Simulation summary

CsBiF6 (R-3), Sn on Bi's site | r2SCAN with HSE06 band edges (remark: further charges may be stable) | (-/0) level relative to the valence band maximum: 3.61 eV | (-/0) level's depth below the conduction band minimum: 1.79 eV
CaP4O11 (Cmce), interstitial Ca | r2SCAN with HSE06 band edges (remark: further charges may be stable) | zero-phonon line (ZPL) for hole capture at q = 0: 3.88 eV | relaxation energy for hole capture in charge state 0: 1.91 eV | average phonon energy for hole capture in charge state 0: 62 meV | S (Huang–Rhys, lower bound) for h⁺ capture at q = 0: 31.0 | ΔE_b (classical, nonradiative hole capture, q = 0): 0.50 eV | vertical emission energy for radiative hole capture by the 0 state: 1.96 eV
Al2GeSe (I-42d), B_{Ge}, at the chemical potential limit most favorable to the defect | r2SCAN with HSE06 band edges | ΔH_f (E_F = E_VBM + E_g/2): 0.94 eV
DyMn6Sn6 (P6/mmm), (10-11) surface, ending in 2 Sn over 3 Mn | r2SCAN | work function: 4.4 eV